First-principles data

crystal & space group & case & functional & remark & result \\
\hline
LaYSbBi & R3m & -2% uniaxial strain along [11-20] & hybrid DFT (HSE06) & - & D(E) averaged from about 0.2 eV below to about 0.2 eV above EF 0.100 states/eV per atom; energy relative to the unstrained structure 3.053 meV/atom; longitudinal stress in uniaxial tension (+) or compression (−) -1.432 GPa \\
La2Pd3CuIn4 & No. 115 & on the lattice of La2Pd3CuAl4 & DFT (r2SCAN) & doubtful & D(E) averaged from about 0.2 eV below to about 0.2 eV above EF 0.553 states/eV per atom \\